polar orthorhombic (Pca21) HfO₂ with Al on 3.12% of the cation sites and Ta on 3.12% of the cation sites, stress-free, one quasi-random Hf30AlTaO64 cell, single domain, axis 1 the long one and 3 along the polarization as counted from fluorite
functional: HSE06 hybrid DFT
remark: not checked against measurements
piezoelectric constant e33: -1.43 C/m²
piezoelectric constant e31: -2.35 C/m²
piezoelectric constant e32: -1.54 C/m²
piezoelectric constant e15: -0.42 C/m²
piezoelectric constant e24: 0.56 C/m²

sinoite (Si₂N₂O), complex of a N-on-O antisite defect and the H interstitial, charge 0, Cs symmetry, local vibrational mode: the highest of 2, mainly a stretch of N-H
functional: RPBE at r2SCAN's lattice
harmonic wavenumber: 3485 cm-1

isolated slab with 6 metal-atom layers built from bulk ferroelectric Pca21 HfO₂ in the (010) orientation, polar axis c, with 1 NH3 taken up on each face per 26 Å² cell
functional: r2SCAN+rVV10
remark: not checked against measurements
mean bond length in cation layer 1 (counted from the surface, mean of both faces): 2.104 Å
mean bond length in cation layer 2 (counted from the surface, mean of both faces): 2.131 Å
mean bond length in cation layer 3 (counted from the surface, mean of both faces): 2.135 Å

polar orthorhombic (Pca21) HfO₂ with Dy on 6.25% of the cation sites and compensating vacancies on 1.56% of the O sites, stress-free, one quasi-random Hf30Dy2O63 cell, single domain, axis 1 the long one and 3 along the polarization as counted from fluorite
functional: GGA-PBEsol
remark: not checked against measurements
piezoelectric constant d33: -2.1 pm/V
piezoelectric constant d31: -2.1 pm/V
piezoelectric constant d32: -2.1 pm/V
piezoelectric constant d15: -2.4 pm/V
piezoelectric constant d24: 7.6 pm/V
piezoelectric constant d33,f of a clamped film (along c): -3.45 pm/V

clean Cu(111) compared with amorphous Al₂O₃ with an OH density of 7.2 nm⁻², initial uptake of isopropoxodimethylaluminium after the inhibitor bis(dimethylamino)dimethylsilane (100 Pa; a layer with a one-molecule gap in each cell wherever it stays), precursor at 10 Pa
functional: transition-state theory on optB88-vdW//r2SCAN+rVV10 (no better than guessing on published processes)
remark: r2SCAN+rVV10 missed its lab check on sticking probabilities; first steps on ideal surfaces, not a film's selectivity; one patch of a glass that a learned potential made; the slab has a lower form; this approach missed its lab check on selectivity
log10 of the uptake rate on Cu(111) over that on Al2O3 (150 °C): -0.1

amorphous SiO2 with 4.1 OH per nm², reaction O-H* + RuO4 → O-RuO3(OH)* at a full inhibitor layer of trimethoxy(phenyl)silane (bound by SiPh(OMe)3 + H* → SiC8H11O2* + CH4O; 2.1 per nm²), 1.45 nm² cell, gas at 10 Pa
functional: transition-state theory on optB88-vdW//r2SCAN+rVV10
remark: not checked against measurements; one patch of a glass that a learned potential made; the product can fall back, so it assumes a further step that takes 1 s; the slab has a lower form; with estimated vibrations
log10 of the net rate per site in s⁻¹, ignoring competing reactions (150 °C): -20.8
log10 of the net rate per site in s⁻¹, ignoring competing reactions (250 °C): -19.2
log10 of the net rate per site in s⁻¹, ignoring competing reactions (350 °C): -18.0

ZrO₂ (amorphous), reaction Zr-O + H2O → Zr-OH + H-O of one molecule with one Zr-O bond, at one 2.02 Å bond picked as typical, with the attacked Zr bonded to 7 O, and the leaving O to 3 Zr at angles of 107° and 145° to the bond
functional: r2SCAN+rVV10
remark: this method missed its lab check on reaction energies; a learned potential made the glass; other bonds change too; the search is unsure in glasses with a metal; the attacked bond doesn't fully break
reaction energy (from the free gas and the empty glass, negative if favourable): 0.37 eV

gas-phase dissociation Cu(acac)(CNMe)⁺ → Cu(CNMe)⁺ + acac, CNMe: methyl isocyanide, acac: acetylacetonato
functional: ωB97M-V//ωB97X-D3(BJ)
remark: not checked against measurements; the double hybrid and the other functionals disagree
dissociation energy at 0 K: 2.86 eV

HfN (Fm-3m), slip by 1/2[1-10] on (111)
functional: LDA on r2SCAN geometries
remark: not checked against measurements
unstable stacking fault energy (also relaxed sideways): 1657 mJ/m²

V_O near the interface of m-HfO₂ (001) over amorphous SiO₂, 1.9 Å into the amorphous SiO2 from interface 2, at a site bonded to 2 Si
functional: HSE06 hybrid DFT
remark: one site in one model; a metastable level; this method missed its lab check
vertical level above valence band of monoclinic HfO2 (charge +1 to 0): 3.06 eV
relaxation energy after the vertical transition (charge +1 to 0): 2.01 eV
mass-weighted displacement ΔQ between the charge states (+1/0): 2.9 amu^½ Å

the gas-phase dissociation InMe2Ph → InMePh + CH3
functional: B2GP-PLYP-D3(BJ)//ωB97X-D3(BJ)
remark: not checked against measurements
bond dissociation energy at 0 K: 2.67 eV

GaF₃ + HCOOH → Ga(HCOO)F₂ + HF (gas-phase protonolysis)
functional: CCSD(T)//ωB97X-D3(BJ)
reaction enthalpy at 298 K: -56.2 kJ/mol

Rh (Fm-3m), Si on Rh's site at the 1/2⟨110⟩ edge dislocation, Burgers vector 1/2⟨110⟩, line along ⟨112⟩, glide plane (111), one defect per 9.3 Å of line
functional: GGA-PBEsol
remark: the same calculation in r2SCAN missed its lab check in other metals
binding energy to the dislocation (positive if they attract): 0.63 eV

O substituting for N at the 180° domain wall on (10-10) in wurtzite GaN, the zigzag inversion boundary IDB*, charge +1, one defect per 99 Å² of wall, wall moving held flat
functional: r2SCAN+rVV10
remark: not checked against measurements
barrier for the same area of wall without the defect: 3.439 eV

gas-phase ion-pair process e⁻ + CH₂OH → CH₂⁺ + OH⁻ + e⁻, parent molecule: hydroxymethyl radical
functional: ωB97M-V//ωB97X-D3(BJ)
remark: not checked against measurements
thermochemical threshold energy at 0 K: 13.13 eV

a-SiC:H with 42 at.% H (modeled as Si₄₀C₄₄H₆₀), reaction Si-CH3 + HF → Si-F + CH4 of one molecule with one Si-CH3 bond, at one 1.86 Å bond picked as typical, with the attacked Si bonded to 4 C, and the leaving C to 3 H and 1 Si at angles of 107°, 113° and 114° to the bond, at the transition state
functional: r2SCAN+rVV10
remark: the glass is a bond-switching model; other bonds change too
Bader charge of the attacked Si: 2.59 e
Bader charge of the leaving C: -0.29 e
Bader charge of the molecule's F: -0.86 e
Bader charge of the transferred H: 0.05 e